Within r²SCAN, A15 Nb₃Al [#223] is found to have a lattice parameter a of 5.183 Å. Experiment gives it a = 5.18 Å (24.2 at.% Al).

A selenium atom occupying a bromine lattice site (SeBr) in ordered ScSBr₀.₅I₀.₅ [#25] (on 1 of 4 sublattice sites) was studied in r2SCAN+D3(BJ), where its lattice parameter a equals 3.832 Å, its lattice parameter b equals 5.078 Å, its c-axis lattice parameter equals 8.343 Å, its ⟨d_NN⟩ (dopant site, 2-fold coordination) equals 2.699 Å and its relative change in volume per atom equals -1.335 %.

Within r²SCAN, a sulfur atom occupying an oxygen lattice site (S_O) (site 3 of 4) in TiVO₄ [#2] (on 1 of 24 sublattice sites) is found to have a lattice parameter a of 3.788 Å, a lattice parameter b of 6.290 Å, a c-axis lattice parameter of 6.610 Å, a ⟨d_NN⟩ (dopant site, 4-fold coordination) of 2.376 Å and a relative change in volume per atom of 2.676 %.

Within r²SCAN, a lead atom occupying an aluminum lattice site (PbAl) in ordered Hf₀.₅Ti₁.₅Al [#164] (on 1 of 12 sublattice sites) is found to have a lattice parameter a of 4.621 Å, a c-axis lattice parameter of 5.673 Å, a ⟨d_NN⟩ (dopant site, 11-fold coordination) of 2.958 Å and a relative change in volume per atom of 1.334 %.

Within PBEsol, a (0001)-oriented film of Mg₄IrCu₂ (slab thickness of about 14 Å, surface indexed in the ordered cell) is found to have a lattice parameter a of 4.371 Å, a mean NN distance of 2.598 Å and a z_max − z_min of the atomic positions of 12.33 Å.

Within r²SCAN, an yttrium atom occupying a barium lattice site (YBa) in Ba₂LaRuO₆ [#2] (on 1 of 6 sublattice sites) (remark: not the ground state) is found to have a lattice parameter a of 5.904 Å, a lattice parameter b of 6.011 Å, a c-axis lattice parameter of 6.025 Å, a ⟨d_NN⟩ (dopant site, 12-fold coordination) of 2.882 Å and a relative change in volume per atom of -2.488 %.

Within r²SCAN, InGaZnO₄ [#160] is found to have a lattice parameter a of 3.319 Å and a c-axis lattice parameter of 25.81 Å.

A calcium atom occupying a neodymium lattice site (CaNd) in rock salt NdP (on 1 of 16 sublattice sites) was studied in PBEsol, where its lattice parameter a equals 5.763 Å, its ⟨d_NN⟩ (dopant site, 6-fold coordination) equals 2.937 Å and its relative change in volume per atom equals -0.601 %.

Hg4S3Se [P3m1] was studied in r²SCAN, where its lattice parameter a equals 4.235 Å and its c-axis lattice parameter equals 27.73 Å.

A strontium atom occupying a calcium lattice site (SrCa) (9-fold site) in Ca₅Cu₂Cd [#69] (on 1 of 20 sublattice sites) was studied in r²SCAN, where its lattice parameter a equals 11.19 Å, its lattice parameter b equals 11.21 Å, its c-axis lattice parameter equals 14.80 Å, its ⟨d_NN⟩ (dopant site, 9-fold coordination) equals 3.481 Å and its relative change in volume per atom equals 1.144 %.

Mn substituting for Ti in ilmenite NiTiO3 [R-3] (12.5% Mn) was studied in HSE06 (remark: not the ground state), where its lattice parameter a equals 5.009 Å, its c-axis lattice parameter equals 13.76 Å, its ⟨d_NN⟩ (dopant site, 6-fold coordination) equals 1.914 Å and its relative change in volume per atom equals -0.745 %.

A bromine atom occupying a sulfur lattice site (BrS) (site 1 of 3) in orpiment (As₂S₃) (2.78% Br doping) was studied in r2SCAN+D3(BJ), where its lattice parameter a equals 4.222 Å, its lattice parameter b equals 9.673 Å, its c-axis lattice parameter equals 12.24 Å, its ⟨d_NN⟩ (dopant site, 2-fold coordination) equals 2.778 Å and its relative change in volume per atom equals -0.342 %.

Within r²SCAN, Ba substituting for K (site 1 of 2) in K4Cu2PSb [Amm2] (1 in 16) is found to have a lattice parameter a of 6.074 Å, a lattice parameter b of 10.22 Å, a c-axis lattice parameter of 7.573 Å, a ⟨d_NN⟩ (dopant site, 15-fold coordination) of 3.743 Å and a relative change in volume per atom of -0.439 %.

Se substituting for Br (next to 1 Mn) in Rb2MnBr4 [I4/mmm] (1 in 16) was studied in r²SCAN, where its lattice parameter a equals 5.319 Å, its c-axis lattice parameter equals 16.91 Å, its average nearest-neighbor distance at the doped site equals 2.367 Å and its relative change in volume per atom equals -0.877 %.

Ca2SF2 [P-3m1] was studied in r²SCAN, where its lattice parameter a equals 3.916 Å, its c-axis lattice parameter equals 6.498 Å, its density equals 2.890 g cm⁻³, its mean NN distance equals 2.434 Å and its separation of the closest pair of atoms equals 2.339 Å.

Ca₂Ir₂Al₃ [#12] was studied in r²SCAN, where its lattice parameter a equals 10.77 Å, its lattice parameter b equals 4.029 Å and its c-axis lattice parameter equals 7.255 Å.